Calculated properties

We ran a mean-field microkinetic model on rev-vdW-DF2 (worse than guessing on published processes) on thermal atomic layer deposition of Ru on Ru(0001) using Ru(EtCp)2 and (CH3)3CNH2 (doses: 10 Pa for 2 s then 100 Pa for 10 s, with 5 s purges) (remark: this model missed its lab check; the model has no sink for the precursor's carbon, so any that stays limits growth; no growth of Ru, with solid C favoured; that may be false, as this functional puts deposition too far uphill) and found that its net Ru deposition per ALD cycle at 100 °C is 0.00 atoms/nm², its net Ru deposition per ALD cycle at 200 °C is 0.00 atoms/nm², its net Ru deposition per ALD cycle at 300 °C is 0.00 atoms/nm² and its net Ru deposition per ALD cycle at 400 °C is 0.00 atoms/nm².